Simulation summary

According to LAK on r2SCAN geometries, a Zn atom (bonded to 5 O at 1.93 to 2.27 Å) in a-InGaZnO4 model prepared by cooling at 270 K/ps (defect-free, quenched sample 4) (remark: such values missed their lab check; a learned potential made the glass) has a quadrupole coupling C_Q of ⁶⁷Zn of 24.3 MHz.